First-principles data

scalar-relativistic MP2 predicts that the isolated neutral Ni–Ag diatomic system (vs. E$_{cm}$, classical scattering on the repulsive part of V(r), lowest state found) (remark: not checked against measurements; less sure, as one determinant describes the pair poorly) has a momentum-transfer cross section (at 100 eV) of 4.15 Å².
scalar-relativistic CCSD(T) predicts that the isolated neutral Cu–La diatomic system (vs. E$_{cm}$, classical scattering on the repulsive part of V(r), lowest state found) (remark: not checked against measurements; less sure, as one determinant describes the pair poorly) has a momentum-transfer cross section (at 100 eV) of 4.29 Å², a momentum-transfer cross section (at 300 eV) of 2.77 Å², a momentum-transfer cross section (at 1000 eV) of 1.59 Å² and a momentum-transfer cross section (at 3000 eV) of 0.847 Å².
scalar-relativistic r2SCAN gives the isolated neutral K–Se diatomic system (vs. E$_{cm}$, classical scattering on the repulsive part of V(r), lowest state found) (remark: not checked against measurements) a momentum-transfer cross section (at 100 eV) of 4.01 Å², a momentum-transfer cross section (at 300 eV) of 2.36 Å², a momentum-transfer cross section (at 1000 eV) of 1.14 Å² and a momentum-transfer cross section (at 3000 eV) of 0.555 Å².
scalar-relativistic MP2 predicts that the isolated neutral Kr–Bi diatomic system (vs. E$_{cm}$, classical scattering on the repulsive part of V(r), lowest state found) (remark: not checked against measurements) has a momentum-transfer cross section (at 100 eV) of 5.79 Å², a momentum-transfer cross section (at 300 eV) of 3.60 Å², a momentum-transfer cross section (at 1000 eV) of 2.02 Å² and a momentum-transfer cross section (at 3000 eV) of 1.10 Å².